crystal & space group & case & experimental value & theory & remark & result \\
\hline
AlMo4SiN2 & P-6m2 & - & - & PBEsol & - & lowest zone-center optical phonon frequency (negative if imaginary) 22.52 cm⁻¹ \\
YLaCN2O2 & P3m1 & under 15 GPa & - & r2SCAN & - & lowest zone-center optical phonon frequency (negative if imaginary) 97.44 cm⁻¹ \\
2H-CuAlO2 & P63/mmc & +1% biaxial strain in the (11-20) plane & unstrained CuAlO2 (delafossite, R-3m): thermal conductivity 3.5 W/(m K) (298 K), thermal conductivity 3.5 W/(m K) (298 K, bulk material) & PBEsol & - & lowest zone-center optical phonon frequency (negative if imaginary) 76.87 cm⁻¹; Tr(κL)/3 at 300 K 54.34 W m-1 K-1; 300 K lattice thermal conductivity (LTC) transverse to the c axis 47.96 W m-1 K-1; c-axis lattice thermal conductivity at 300 K 67.12 W m-1 K-1; Tr(κL)/3 at 300 K with zero isotopic mass variance 55.04 W m-1 K-1 \\
Co2Sr2OSe2F2 & I4/mmm & under 12 GPa & - & r2SCAN & - & lowest zone-center optical phonon frequency (negative if imaginary) 116.8 cm⁻¹ \\
CoRu4Mo & R3 & - & - & HSE06 & - & lowest zone-center optical phonon frequency (negative if imaginary) 104.4 cm⁻¹ \\
BiK2Rb & Fm-3m & - & - & PBEsol & - & lowest zone-center optical phonon frequency (negative if imaginary) 46.03 cm⁻¹ \\
post-perovskite magnesium metagermanate & - & - & - & r2SCAN & - & lowest zone-center optical phonon frequency (negative if imaginary) 127.9 cm⁻¹ \\
AlSiS3 & P-31m & - & - & rev-vdW-DF2 & - & lowest zone-center optical phonon frequency (negative if imaginary) 141.2 cm⁻¹ \\
MoPt2-type VPt2 & Immm & - & - & PET-OMAD-S (machine-learned potential) & - & lowest zone-center optical phonon frequency (negative if imaginary) 108.2 cm⁻¹ \\
SnGe3Si8 & P3m1 & - & - & PBEsol & - & lowest zone-center optical phonon frequency (negative if imaginary) 46.58 cm⁻¹ \\
Cd5S2Se2Te & Imm2 & - & - & PBEsol & - & lowest zone-center optical phonon frequency (negative if imaginary) 29.23 cm⁻¹; Tr(κL)/3 at 300 K 4.117 W m-1 K-1; Tr(κL)/3 at 300 K with zero isotopic mass variance 4.180 W m-1 K-1 \\
Ni7Al & I4/mmm & +1.5% biaxial strain in the (100) plane & - & EAM (force field) & - & lowest zone-center optical phonon frequency (negative if imaginary) 150.2 cm⁻¹ \\
dicobalt nitride & Pnnm & - & - & rev-vdW-DF2 & doubtful: the result may have an error that comes from the set-up or the analysis & lowest zone-center optical phonon frequency (negative if imaginary) 64.59 cm⁻¹ \\
ordered Sn0.125Ge0.125Si0.75 & P-42m & - & - & GFN1-xTB (tight binding) & - & lowest zone-center optical phonon frequency (negative if imaginary) 61.79 cm⁻¹ \\
AlGa2Ta & I4/mmm & - & - & PET-OMat-S (machine-learned potential) & - & lowest zone-center optical phonon frequency (negative if imaginary) 120.4 cm⁻¹ \\
InGa4P2Bi3 & R3m & - & - & PET-MAD-S 1.6 (machine-learned potential) & - & lowest zone-center optical phonon frequency (negative if imaginary) 28.53 cm⁻¹ \\